DFT results

With DFT (PBEsol), we obtain for Y$_{2}$ZrScSn$_{4}$ (Cm, #8) an energy of formation of -0.71 eV/atom. Calculations on Na$_{5}$Ge$_{2}$ (R$\bar{3}$m, #166) with DFT (PBEsol) yield an energy of formation of -0.05 eV/atom. With DFT (PBEsol), we obtain for BaPtSe (P6$_{3}$/mmc, #194) an energy of formation of -1.15 eV/atom. With HSE06 hybrid DFT, we obtain for Ta$_{5}$W (Cmmm, #65) an energy of formation of -0.04 eV/atom. Calculations on Sc$_{2}$SnS$_{4}$ (R$\bar{3}$m, #166) with HSE06+D3(BJ) yield an energy of formation of -1.12 eV/atom. With HSE06 hybrid DFT, we obtain for Zr$_{3}$CoNi$_{2}$Ga$_{3}$ (P$\bar{6}$2m, #189) an energy of formation of -0.59 eV/atom. Calculations on V$_{3}$Mo$_{3}$N$_{4}$ (P4mm, #99) with DFT (PBEsol) yield an energy of formation of -0.83 eV/atom. Calculations on PdNiIn (P4/nmm, #129) with r2SCAN meta-GGA yield an energy of formation of -0.22 eV/atom. With DFT (PBEsol), we obtain for Sr2Au3Si (R-3m) an energy of formation of -0.55 eV/atom. Calculations on YScZn$_{6}$ (P4/mmm, #123) with HSE06 hybrid DFT yield an energy of formation of -0.30 eV/atom. Calculations on SrRhGe$_{3}$ (I4mm, #107) with N12 yield an energy of formation of -0.58 eV/atom. Calculations on ordered Sc$_{0.25}$In$_{0.5}$Al$_{0.25}$N (R$\bar{3}$m, #166) with DFT (PBEsol) yield an energy of formation of -0.69 eV/atom. With SCAN, we obtain for CdIn2SiO6 (R-3) (remark: doubtful: it includes the strain energy of another functional's geometry) an energy of formation of -1.96 eV/atom. With DFT-LDA, we obtain for Li$_{2}$Cu$_{3}$Ni$_{3}$ (Fmmm, #69) an energy of formation of 0.00 eV/atom. Calculations on CuIr₂ScB₂ (Cmmm) with HSE06 hybrid DFT yield an energy of formation of -0.50 eV/atom. Calculations on BeHg2Zn2Se5 (I-4m2) with DFT (PBEsol) yield an energy of formation of -0.46 eV/atom. Calculations on MoNi$_{2}$Al (P4/mmm, #123) with r2SCAN meta-GGA yield an energy of formation of -0.31 eV/atom. Calculations on Zr$_{2}$AgGa (Fm$\bar{3}$m, #225) with DFT (PBEsol) yield an energy of formation of -0.33 eV/atom. Calculations on Ca$_{4}$AsS$_{2}$Cl (I4/mmm, #139) with WC yield an energy of formation of -1.96 eV/atom. With MS2, we obtain for Zn$_{4}$GeSe$_{5}$ (I4, #79) (remark: doubtful: it includes the strain energy of another functional's geometry) an energy of formation of -0.38 eV/atom. With LAK, we obtain for BaNiS$_{3}$ (P6$_{3}$/mmc, #194) (remark: doubtful: it includes the strain energy of another functional's geometry) an energy of formation of -1.12 eV/atom. Calculations on MgCdZn2O4 (I-42m) with SevenNet-l3i5 (machine-learned potential) yield an energy of formation of -1.61 eV/atom. Calculations on Zr$_{4}$C$_{3}$O (Pm$\bar{3}$m, #221) with HSE06 hybrid DFT yield an energy of formation of -1.47 eV/atom. Calculations on K$_{2}$InH$_{5}$ (P4/mmm, #123) with DFT-LDA yield an energy of formation of -0.15 eV/atom. With DFT-LDA, we obtain for CaHg$_{2}$Sb$_{2}$ (P$\bar{3}$m1, #164) an energy of formation of -0.37 eV/atom. With optB86b-vdW, we obtain for Ge2BiSbSe5 (Cm) (remark: doubtful: it includes the strain energy of another functional's geometry) an energy of formation of -0.24 eV/atom. With r2SCAN meta-GGA, we obtain for Y$_{3}$Tl$_{3}$S$_{3}$TeSe$_{2}$ (Cm, #8) an energy of formation of -1.62 eV/atom. Calculations on Ti3RhMnCo (I4/mmm) with DFT (PBEsol) yield an energy of formation of -0.55 eV/atom. With r2SCAN meta-GGA, we obtain for In$_{4}$B$_{2}$As$_{3}$Sb$_{3}$ (P3m1, #156) an energy of formation of 0.24 eV/atom. Calculations on Ag$_{2}$MnZrSe$_{4}$ (Fmm2, #42) with HSE06 hybrid DFT yield an energy of formation of -0.83 eV/atom. With vdW-DF2, we obtain for TiPtO$_{4}$ (I4$_{1}$md, #109) (remark: doubtful: it includes the strain energy of another functional's geometry) an energy of formation of -2.05 eV/atom. Calculations on CsIF2 (P63/mmc) with DFT (PBEsol) yield an energy of formation of -1.97 eV/atom.